Computed values

DFT (PBEsol) predicts that the band of the Si-H stretch of SiH bonded to three Si (one mode per cell) at the reacting site before the step H* + H* → H2(g) (at neighbouring atoms of two dimers in one row (Si-H and Ge-H)) on otherwise clean Si(001)-2×1 (2.4 nm² cell) has a mean length of the stretching bonds of 1.506 Å.
rev-vdW-DF2 gives the band of the antisymmetric Si-H stretch of SiH2 bonded to I and O (one mode per cell) at the reacting site after the step O-H* + SiH2I2 → O-SiH2I* + HI on (101)-oriented alpha-cristobalite SiO2 with 4.9 Q3 Si-OH surface sites per nm² (1.6 nm² cell) (remark: the product may have lower forms) a mean length of the stretching bonds of 1.483 Å.